DFT results

## amorphous SiO2 with 4.1 OH per nm², loss peak (mostly the O-H stretch of hydrogen-bonded OH bonded to Si; the higher in wavenumber of 2 such) in the infrared difference spectrum (after less before, reacting groups only, field normal to the surface, 20 cm-1 line width) of the step O-H* + O-Hf(OH)3* → (O)2Hf(OH)2* + H2O (earlier: HfCl4 binds at O-H and loses Cl as HCl, then H2O replaces the grafted group's Cl with OH, releasing HCl (three times)), 1.5 nm² cell
r2SCAN+rVV10 results
remark: not checked against measurements; one small patch, and a learned potential made the glass; the product may have lower forms
magnitude of the negative IR difference peak per cell, as the intensity of one line of equal height: 25 km/mol

## zinc-blende ZnS(110), with one H2S for each top Zn, a third of them split into SH and H, loss peak (mostly the S-H stretch of hydrogen-bonded SH2 bonded to Zn) in the infrared difference spectrum (after less before, reacting groups only, field normal to the surface, 20 cm-1 line width) of the step S-H* + HfCl4 → S-HfCl3* + HCl, 1.2 nm² cell
r2SCAN+rVV10 results
remark: not checked against measurements; the product may have lower forms
magnitude of the negative IR difference peak per cell, as the intensity of one line of equal height: 37 km/mol

## amorphous InGaZnO4 with a surface OH density of 6.9 nm⁻², loss peak (mostly the O-H stretch of hydrogen-bonded OH bonded to Ga and In) in the infrared difference spectrum (after less before, reacting groups only, field normal to the surface, 20 cm-1 line width) of the step O-H* + O-AlMe2* → (O)2AlMe* + CH4 (earlier: AlMe3 monomer binds at O-H and loses Me as CH4), cell covering 1.2 square nanometres
r2SCAN+rVV10 results
remark: not checked against measurements; one small patch, and a learned potential made the glass; noisy force constants; the product may have lower forms
magnitude of the negative IR difference peak per cell, as the intensity of one line of equal height: 9.6 km/mol

## 4H-SiC(0001), with one OH on each top Si atom, loss peak (mostly the O-H stretch of hydrogen-bonded OH bonded to Si) in the infrared difference spectrum (after less before, reacting groups only, field normal to the surface, 20 cm-1 line width) of the step O-H* + HfCl4 → O-HfCl3* + HCl, 1.0 nm² cell
r2SCAN+rVV10 results
remark: not checked against measurements; an idealized termination; the product may have lower forms
magnitude of the negative IR difference peak per cell, as the intensity of one line of equal height: 120 km/mol

## hydroxylated α-Al2O3(0001), with 15.3 bridging OH per nm², loss peak (mostly the O-H stretch of OH bonded to two Al; the lower in wavenumber of 2 such) in the infrared difference spectrum (after less before, reacting groups only, field normal to the surface, 20 cm-1 line width) of the step O-H* + (O)2HfCl2* → (O)3HfCl* + HCl (earlier: HfCl4 binds at O-H and loses Cl as HCl, then the grafted group loses Cl as HCl to another O-H), 1.4 nm² cell
r2SCAN+rVV10 results
remark: not checked against measurements; the product may have lower forms
magnitude of the negative IR difference peak per cell, as the intensity of one line of equal height: 15 km/mol